Calculated properties

| compound | case | theory | remark | out-of-plane electric field in the film (negative if it opposes the polarization) [MV/cm] |
|---|---|---|---|---|
| wurtzite-type Al₀.₆₇Sc₀.₃₃N(0001) capacitor with Ti-terminated TiN(111) electrodes at zero bias | 8 ML (cation planes), minority cation in zigzag chains, rocksalt TiN strained in-plane to the film, sharp interfaces, single domain, interfacial metal layer of the top electrode replaced by W, P pointing toward the top interface | LDA on r2SCAN+rVV10 geometries | not checked against measurements; the electrode is strained by up to 5.6%; an electrode reconstructed | 3.7 |